Relaxed structures from a DFT study of the gas-phase ligand exchange Rh(acac)(cod) + SiH(CH3)3 → RhH(cod) + Si(CH3)3(OC(CH3)(CHC(CH3)(O))); acac: acetylacetonate, cod: 1,5-cyclooctadiene

They can include metastable forms and fragments. Learned potentials proposed many of the starting structures.

The products' complex (16 C, 29 H, 2 O, 1 Rh and 1 Si atoms, singlet), relaxed in ωB97X-D3(BJ):
49
pbc="F F F"
Rh -0.045 -0.534 0.202
C -1.068 0.023 3.747
H -1.824 -0.582 4.262
H -0.143 -0.555 3.607
H -0.825 0.903 4.366
C -1.608 0.488 2.407
O -2.786 0.333 2.121
C -0.596 1.148 1.536
H 0.321 1.449 2.037
C -0.834 1.629 0.247
C -2.182 1.956 -0.336
H -2.248 1.658 -1.392
H -2.994 1.514 0.248
H -2.276 3.054 -0.301
O 0.139 2.318 -0.415
C 1.045 -2.271 -0.386
H 2.082 -2.143 -0.055
C 0.109 -2.642 0.591
H 0.476 -2.723 1.619
C -1.172 -3.404 0.296
H -1.017 -4.053 -0.579
H -1.387 -4.081 1.137
C -2.379 -2.476 0.084
H -2.808 -2.209 1.062
H -3.176 -3.004 -0.472
C -2.043 -1.177 -0.609
H -2.723 -0.364 -0.359
C -1.185 -1.015 -1.679
H -1.214 -0.057 -2.21
C -0.513 -2.164 -2.415
H -1.167 -3.048 -2.374
H -0.434 -1.903 -3.482
C 0.889 -2.503 -1.876
H 1.157 -3.545 -2.134
H 1.629 -1.866 -2.386
C 2.11 4.032 -1.323
H 1.609 4.069 -2.303
H 3.188 4.195 -1.484
H 1.726 4.865 -0.714
Si 1.809 2.395 -0.486
H 1.136 -0.405 1.226
C 2.442 0.999 -1.541
H 1.93 0.981 -2.516
H 2.269 0.034 -1.041
H 3.524 1.11 -1.721
C 2.624 2.389 1.192
H 3.691 2.637 1.067
H 2.183 3.146 1.86
H 2.56 1.403 1.676
